AuInSeTe in R3m, +2.4% uniaxial strain along [0001]; PBE; density of states N(E) averaged over approximately E_F ± 0.2 eV 0.210 states/eV per atom; mean Fermi speed 4.282 10⁵ m/s
LaLi in Pm-3m; r²SCAN; density of states N(E) averaged over approximately E_F ± 0.2 eV 1.506 states/eV per atom; mean Fermi speed 3.532 10⁵ m/s
BaNiS2 in P4/nmm, -1% uniaxial strain along [110]; vdW-DF2 (remark: doubtful); density of states N(E) averaged over approximately E_F ± 0.2 eV 0.620 states/eV per atom
NiAs-type MoN, (11-20) in-plane biaxial strain of -2.25%, no out-of-plane cell relaxation; LDA; density of states N(E) averaged over approximately E_F ± 0.2 eV 0.439 states/eV per atom; mean Fermi speed 7.226 10⁵ m/s
β-AlCo; r²SCAN; density of states N(E) averaged over approximately E_F ± 0.2 eV 0.406 states/eV per atom; mean Fermi speed 3.141 10⁵ m/s
L10 NiZn; PBE; density of states N(E) averaged over approximately E_F ± 0.2 eV 0.312 states/eV per atom; mean Fermi speed 7.254 10⁵ m/s
ZrNb2N3 in Immm, +1.2% biaxial strain in the (100) plane; r²SCAN; density of states N(E) averaged over approximately E_F ± 0.2 eV 0.373 states/eV per atom
RuTiS4 in Cmmm; PW91; density of states N(E) averaged over approximately E_F ± 0.2 eV 0.615 states/eV per atom
AgPdSi2 in Cmcm; r²SCAN; density of states N(E) averaged over approximately E_F ± 0.2 eV 0.367 states/eV per atom
Sc2In in P6_3/mmc, biaxially strained by -1.2% in the (10-10) plane; SCAN; density of states N(E) averaged over approximately E_F ± 0.2 eV 1.315 states/eV per atom
GaAl4As4Bi in R3m; PBEsol; density of states N(E) averaged over approximately E_F ± 0.2 eV 0.063 states/eV per atom
Ba2CaOsO6 in Fm-3m, at p = 12 GPa; PBE; density of states N(E) averaged over approximately E_F ± 0.2 eV 0.478 states/eV per atom; degree of spin polarisation around E_F 72.40 %; max. atomic spin moment m_s 1.178 μ_B
Nb2WMo in Pmm2, at 4 GPa; PBE; density of states N(E) averaged over approximately E_F ± 0.2 eV 0.604 states/eV per atom
PbSi4CGe4 in Cm; SCAN (remark: doubtful); density of states N(E) averaged over approximately E_F ± 0.2 eV 0.061 states/eV per atom
MnZnO2 in P3m1, biaxially strained by +1.5% in the (0001) plane; PBEsol; density of states N(E) averaged over approximately E_F ± 0.2 eV 0.119 states/eV per atom; degree of spin polarisation around E_F 79.21 %; max. atomic spin moment m_s 4.343 μ_B; E_strain 2.569 meV/atom; avg. in-plane stress (+ = tension) 2.195 GPa
Sn4S2SeTe in Pmmm, constrained to the Pb4S2SeTe lattice; PBEsol (remark: doubtful); density of states N(E) averaged over approximately E_F ± 0.2 eV 0.039 states/eV per atom
Sc3CoBC3 in Cm, uniaxial strain ε = -0.75% along [100]; PBE; density of states N(E) averaged over approximately E_F ± 0.2 eV 0.481 states/eV per atom; E_strain 0.640 meV/atom; stress along the uniaxial loading direction (positive for tension) -1.955 GPa
Si3C2Ge in I-4m2, biaxially strained by -4.5% in the (001) plane; LDA; density of states N(E) averaged over approximately E_F ± 0.2 eV 0.291 states/eV per atom; avg. in-plane stress (+ = tension) -9.277 GPa
NiTi2 in Fm-3m; PBE; density of states N(E) averaged over approximately E_F ± 0.2 eV 1.863 states/eV per atom; mean Fermi speed 1.959 10⁵ m/s
InSbSeTe2 in Imm2, constrained to the BiSbSeTe2 lattice; PBE; density of states N(E) averaged over approximately E_F ± 0.2 eV 0.545 states/eV per atom
CdSnS3, sheet; PBEsol; density of states N(E) averaged over approximately E_F ± 0.2 eV 0.321 states/eV per atom
GeSi4C in Imm2; r²SCAN; density of states N(E) averaged over approximately E_F ± 0.2 eV 0.024 states/eV per atom
fcc Cu; PBE+SOC; density of states N(E) averaged over approximately E_F ± 0.2 eV 0.299 states/eV per atom; mean Fermi speed 11.04 10⁵ m/s
NbVSi2 in Pmmm; r²SCAN; density of states N(E) averaged over approximately E_F ± 0.2 eV 0.605 states/eV per atom
TaNbCN in Pmm2, ε = +3% along [010], all other strain components zero; r²SCAN; density of states N(E) averaged over approximately E_F ± 0.2 eV 0.548 states/eV per atom; mean Fermi speed 3.621 10⁵ m/s; E_strain 16.67 meV/atom; stress along the uniaxial loading direction (positive for tension) 15.51 GPa
Hf4PtZn in C2/m; LDA; density of states N(E) averaged over approximately E_F ± 0.2 eV 0.620 states/eV per atom
Mn6IrNi in P-6m2, constrained to the Mn6IrPt lattice; r²SCAN; density of states N(E) averaged over approximately E_F ± 0.2 eV 0.786 states/eV per atom
MgY4ScOs2 in R-3m; LDA; density of states N(E) averaged over approximately E_F ± 0.2 eV 0.952 states/eV per atom
TiSSe in P3m1; optB88-vdW; density of states N(E) averaged over approximately E_F ± 0.2 eV 0.200 states/eV per atom; mean Fermi speed 3.319 10⁵ m/s
Nb3W4Mo in Cmm2, biaxially strained by +1% in the (001) plane; LAK; density of states N(E) averaged over approximately E_F ± 0.2 eV 0.614 states/eV per atom
AuO2 in Cmcm, +3% biaxial strain in the (001) plane, other dimensions held; rev-vdW-DF2; density of states N(E) averaged over approximately E_F ± 0.2 eV 0.795 states/eV per atom
MoTi3Ge4 in R3; PBEsol; density of states N(E) averaged over approximately E_F ± 0.2 eV 0.770 states/eV per atom